First-principles data

crystal & system & method & remark & C_Q(⁷¹Ga) [MHz] \\
\hline
a-InGaZnO$_4$ obtained at a quenching rate of 270 K ps⁻¹ & Ga atom (bonded to 5 O at 1.90 to 2.10 Å), melt-quench model no. 6, without defects & HSE06 on r2SCAN geometries & such values missed their lab check; a learned potential made the glass & -16.0 \\